{"formula": "a-InGaZnO (In:Ga:Zn = 10:1:1)", "case": "In atom (bonded to 4 O at 2.01 to 2.06 Å), sample 4, generated by quenching, no defect introduced", "xc": "r2SCAN meta-GGA", "remark": "such values missed their lab check, which had only other elements; a learned potential made the glass; the sign means little, as η is near 1", "quadrupole coupling C_Q of ¹¹⁵In [MHz]": 88, "field-gradient asymmetry η": 0.91}
{"formula": "aqueous cleavage of the Al-O bond of Al(OH)2(H2O)-OSi(OH)3 (a cluster model of a silicate of Al) by HF2⁻ with NH4⁺", "case": "via initial addition of the incoming ligand to the metal, 1 M etchant as a preformed complex, 3 added explicit waters", "xc": "r²SCAN-D4/SMD//B3LYP-D4", "remark": "this method missed its lab check; includes the metal's uptake of water; the metal may hold too few waters; forms with a further bridge, which can be much lower, were left out", "Gibbs energy of the third intermediate relative to the separated reactants (with the bond whole and a new group other than water on the metal, 25 °C) [kJ/mol]": -53.9, "Gibbs energy of the product complex relative to the separated reactants (25 °C) [kJ/mol]": -65.0}
{"formula": "one Li atom on a perfect, vacancy-free 1T-HfSe2 ML sheet (freestanding)", "xc": "RPBE on r²SCAN+rVV10 geometries", "remark": "the same calculation in r2SCAN+rVV10 missed its lab check", "binding energy (at its deepest site, against the free atom, positive if bound) [eV]": 2.44}
{"formula": "AlCl3 over W(110) half covered by a (2×1) O adlayer in threefold hollows", "case": "undissociated, 0.88 molecules/nm²", "xc": "r²SCAN+rVV10 in VASP", "remark": "not checked against measurements; at best metastable, as a reacted form is lower in r2SCAN+rVV10", "adsorption energy (against half a free Al2Cl6 molecule) [eV]": -1.24}
{"formula": "gaseous TiClBr", "case": "name: bromochlorotitanium", "xc": "B2GP-PLYP-D3(BJ)//ωB97X-D3(BJ)", "vertical ionization energy [eV]": 8.35}
{"formula": "Na2In", "sg": "No. 20", "case": "r2SCAN cell and atomic positions, with b > c > a", "xc": "r²SCAN + Boltzmann transport with a constant relaxation time", "remark": "this method missed its lab check on Hall coefficients for a constant mean free path; its Fermi surface is small, so slight doping could change this greatly", "ordinary weak-field Hall coefficient at 295 K (negative if electron-like) (field along a) [×10⁻¹⁰ m³/C]": -184, "ordinary weak-field Hall coefficient at 295 K (negative if electron-like) (field along b) [×10⁻¹⁰ m³/C]": -366, "ordinary weak-field Hall coefficient at 295 K (negative if electron-like) (field along c) [×10⁻¹⁰ m³/C]": -542, "ordinary weak-field Hall coefficient at 295 K (negative if electron-like) (averaged over directions) [×10⁻¹⁰ m³/C]": -364}
{"formula": "α-Al2O3", "sg": "R-3c", "case": "interstitial Mo", "xc": "r²SCAN with HSE06 band edges", "remark": "a lower state may be missing; a further charge may be stable; a charge may not be stable", "lowest stable charge [e]": -4}
{"formula": "rocksalt titanium nitride", "case": "substitutional phosphorus impurity at the nitrogen site complexed with a nitrogen vacancy (P_N–V_N), in the lowest-energy configuration along its migration path", "xc": "RPBE", "remark": "a rival form or path lies close; not checked against measurements", "relaxation volume [Å³]": 12.0}
{"formula": "α-cristobalite SiO2(101) precovered with 4.9 F/nm², with a further 4.9 HF/nm² adsorbed", "case": "reaction HF(g) → HF(surface, split or whole), 1.63 nm² supercell", "xc": "RPBE//r²SCAN+rVV10", "remark": "not checked against measurements; a rebuilt layer, which a real surface needn't reach", "mean reaction energy (from zero up to this coverage) [eV]": -0.29, "mean reaction energy (from 3.7 per nm² up to this coverage) [eV]": -0.18}
{"formula": "gas-phase reaction e + Al(NH2)2 → NH2⁺ + Al(NH2) + 2e", "xc": "PBE0-D3(BJ)//ωB97X-D3(BJ)", "remark": "not checked against measurements", "thermochemical threshold energy at 0 K [eV]": 13.77}
{"formula": "SiI3OH* → SiI2OH* + I* on the Si-terminated tetragonal MoSi2(112) surface", "xc": "harmonic transition-state theory on RPBE//rev-vdW-DF2", "remark": "the reactant is unbound in this method, so this means little", "log10 of the forward rate constant in s⁻¹ (200 °C)": 10.2, "log10 of the forward rate constant in s⁻¹ (300 °C)": 10.7, "log10 of the forward rate constant in s⁻¹ (400 °C)": 11.1}
{"formula": "bixbyite indium oxide", "sg": "No. 206", "case": "interstitial phosphorus atom (P_i), μi = μi(pure element) for every species", "xc": "r²SCAN with HSE06 band edges", "remark": "a lower state may be missing; an unsure finite-size correction; not checked against measurements", "formation energy with Fermi level in mid gap [eV]": -2.70, "most stable charge with Fermi level in mid gap [e]": 5}
{"formula": "SiOH adsorbed on the Ru (10-11) facet", "xc": "RPBE//rev-vdW-DF2", "remark": "the same calculation in rev-vdW-DF2 missed its lab check", "formation energy (against H2O(g), SiH4(g) and H2(g)) [eV]": -2.67}
{"formula": "splitting of surface-bound NO into adsorbed nitrogen and oxygen atoms on Ni/Si-terminated NiSi(111)", "xc": "rev-vdW-DF2", "remark": "this method missed its lab check", "activation barrier from the adsorbed reactant [eV]": 0.16}
{"formula": "transition state of the gas-phase silylation Ti(N(CH3)2)4 + Si2H6 → Ti(N(CH3)2)3(SiH3) + SiH3N(CH3)2", "case": "along the singlet reaction coordinate", "xc": "ωB97X-D3(BJ)", "magnitude of the imaginary frequency [cm-1]": 215, "Ti-Si distance (additional bond between the two reactants) [Å]": 2.74, "Ti-Si Mayer bond order (additional bond between the two reactants)": 0.27, "Ti-H distance (additional bond between the two reactants) [Å]": 2.38, "Ti-H Mayer bond order (additional bond between the two reactants)": 0.12, "total Hirshfeld charge on the first reactant's atoms [e]": 0.15}
{"formula": "otherwise clean GaN(10-10) surface", "case": "reaction CH3* + H* → CH2* + H2(g) (elimination from an adsorbed fragment; the group's H leaves with the other site's H) at two bonded surface atoms (Ga-CH3 and N-H), 1.32 nm² supercell", "xc": "r²SCAN+rVV10", "remark": "not checked against measurements", "activation barrier [eV]": 4.55}